DFT results

## CdCs₂GeTe₄ in Fddd, no. 70
r2SCAN+rVV10 results
density: 4.92 g/cm³
energy above competing phases: -5 meV/atom
cohesive energy: 2.88 eV/atom

## NiAs-type MgTe in P6₃/mmc, no. 194
r2SCAN+rVV10 results
density: 4.85 g/cm³
energy above competing phases: 29 meV/atom
cohesive energy: 3.15 eV/atom
lab value: MgTe (hexagonal, P63mc): density 3.86 g/cm³; MgTe (phase not stated): cohesive energy 132 kcal/mol (four-coordinate structure)

## TlYTe₄ (thallium yttrium telluride) in I4/mcm, no. 140
DFT-r2SCAN results
density: 6.54 g/cm³
energy above competing phases: 21 meV/atom
cohesive energy: 3.37 eV/atom

## Ga₂Cu₂Se₃S in C2, no. 5
DFT-r2SCAN results
density: 5.30 g/cm³
energy above competing phases: 4 meV/atom
cohesive energy: 3.61 eV/atom

## In₂Cs₂TeS₃ in Cm, no. 8
r2SCAN+rVV10 results
density: 4.18 g/cm³
energy above competing phases: 66 meV/atom
cohesive energy: 3.40 eV/atom

## Li₂PtAl intermetallic in F4̄3m, no. 216
DFT-r2SCAN results
density: 7.21 g/cm³
energy above competing phases: -18 meV/atom
cohesive energy: 3.83 eV/atom
states at Fermi level: 0.33 per eV per atom

## MgSn2Te3 in P-3m1
r2SCAN+rVV10 results
density: 5.94 g/cm³
energy above competing phases: 40 meV/atom
cohesive energy: 3.20 eV/atom

## Ag₂Zn₂FeP₃O₁₂ in Cc, no. 9
r2SCAN+U results
density: 5.15 g/cm³
energy above competing phases: -1 meV/atom

## MgZr₃N (magnesium zirconium nitride) in Pm3̄m, no. 221
DFT-r2SCAN results
density: 5.62 g/cm³
energy above competing phases: 34 meV/atom
cohesive energy: 5.52 eV/atom
states at Fermi level: 0.46 per eV per atom

## TiNb₂Ge (titanium niobium germanide) in P4₂/mmc, no. 131
DFT-r2SCAN results
density: 7.60 g/cm³
energy above competing phases: 112 meV/atom
cohesive energy: 5.71 eV/atom
states at Fermi level: 1.22 per eV per atom

## AlGe₂Si₂As in P3m1, no. 156
DFT-r2SCAN results
density: 3.84 g/cm³
energy above competing phases: 42 meV/atom
cohesive energy: 4.09 eV/atom

## MgMn₃N (magnesium manganese nitride) in Pm3̄m, no. 221
DFT-r2SCAN results
density: 5.19 g/cm³
energy above competing phases: 132 meV/atom
cohesive energy: 3.52 eV/atom
states at Fermi level: 0.58 per eV per atom

## MnCN₂ in I4̄2d, no. 122
DFT-r2SCAN results
density: 5.00 g/cm³
cohesive energy: 4.94 eV/atom

## Mg₃Al₄N₆ (magnesium aluminum nitride) in P3̄m1, no. 164
DFT-r2SCAN results
density: 3.10 g/cm³
energy above competing phases: 191 meV/atom
cohesive energy: 4.88 eV/atom
lab value: Mg3Al4N6 (hexagonal): density 3.1 g/cm³

## VPd₃ intermetallic in P6₃/mmc, no. 194
DFT-r2SCAN results
density: 10.58 g/cm³
energy above competing phases: -14 meV/atom
cohesive energy: 4.53 eV/atom
states at Fermi level: 0.72 per eV per atom

## CaY4Ga3 in I4/mcm
DFT-r2SCAN results
density: 4.82 g/cm³
energy above competing phases: 16 meV/atom
cohesive energy: 3.97 eV/atom
states at Fermi level: 0.45 per eV per atom

## HfTi₃Nb₄ intermetallic in P4̄m2, no. 115
DFT-PBEsol results
density: 8.19 g/cm³
energy above competing phases: 69 meV/atom
states at Fermi level: 1.96 per eV per atom

## Cu₂Pt₃O₈ (copper platinum oxide) in C2/m, no. 12
r2SCAN+U results
density: 9.43 g/cm³
energy above competing phases: 79 meV/atom

## CeHf7O16 in P2
DFT-r2SCAN results
density: 9.06 g/cm³
energy above competing phases: 55 meV/atom
cohesive energy: 7.65 eV/atom

## Hf₃TiNbN₅ (hafnium titanium niobium nitride) in Cm, no. 8
DFT-PBEsol results
density: 11.39 g/cm³
energy above competing phases: 41 meV/atom
states at Fermi level: 0.26 per eV per atom

## FeCoNi₂ intermetallic in P4/mmm, no. 123
DFT-r2SCAN results
density: 8.83 g/cm³
energy above competing phases: 22 meV/atom
states at Fermi level: 0.59 per eV per atom

## AlLaTeO₆ in P312, no. 149
DFT-r2SCAN results
density: 5.54 g/cm³
energy above competing phases: -25 meV/atom
cohesive energy: 5.57 eV/atom

## MgSb₂As₂Te₆I₂ in C222₁, no. 20, spin-restricted
DFT-r2SCAN results
density: 5.29 g/cm³
cohesive energy: 2.49 eV/atom

## PtSiS in Pca21
r2SCAN+rVV10 results
density: 8.72 g/cm³
energy above competing phases: -85 meV/atom
cohesive energy: 5.51 eV/atom

## Ba₄PbBi₅ intermetallic in C2/m, no. 12
r2SCAN+rVV10 results
density: 7.78 g/cm³
energy above competing phases: 9 meV/atom
cohesive energy: 3.39 eV/atom
states at Fermi level: 0.48 per eV per atom

## NaCaSnTaN4 in R3m
r2SCAN+rVV10 results
density: 6.95 g/cm³
cohesive energy: 5.13 eV/atom

## Hg₂GeTe₄ in I4̄, no. 82
r2SCAN+rVV10 results
density: 7.15 g/cm³
energy above competing phases: -15 meV/atom
cohesive energy: 2.33 eV/atom

## CaCr₂O₇ (calcium chromium oxide) in P2₁, no. 4
DFT-r2SCAN results
density: 2.24 g/cm³
energy above competing phases: 36 meV/atom
cohesive energy: 5.05 eV/atom

## Bi₄CuNb₆Te₁₀ (bismuth copper niobium telluride) in I4̄3m, no. 217
r2SCAN+rVV10 results
density: 9.06 g/cm³
cohesive energy: 4.12 eV/atom
states at Fermi level: 0.342 per eV per atom

## Rh₆Sn₅Bi intermetallic in P2₁/m, no. 11
DFT-r2SCAN results
density: 10.32 g/cm³
energy above competing phases: 0 meV/atom
cohesive energy: 4.71 eV/atom
states at Fermi level: 0.41 per eV per atom

## SnInSbS₅ in Pnma, no. 62, spin-restricted
r2SCAN+rVV10 results
density: 4.32 g/cm³
cohesive energy: 3.53 eV/atom

## YWN3 in C2/c
DFT-r2SCAN results
density: 6.89 g/cm³
energy above competing phases: 16 meV/atom
cohesive energy: 6.49 eV/atom